DFT results

crystal & symmetry & system & method & density of electronic states g(E) within roughly 0.4 eV on either side of the Fermi level [states/eV per atom] \\
\hline
palladium diselenide & Pa$\bar{3}$ & bismuth at the selenium position, 12.5% Bi-doped & TPSS & 0.565 \\
Hf2Zr2TiN5 & R-3m & - & GGA-PBE & 0.353 \\
CaHfIrZn & F$\bar{4}$3m & neutral calcium-on-zinc antisite, cell size N$_{atoms}$ = 32 & GGA-PBE & 0.571 \\
titanium monoselenide & Pnma & tin at the titanium position, 6.25% Sn-doped & GGA-PBEsol & 0.630 \\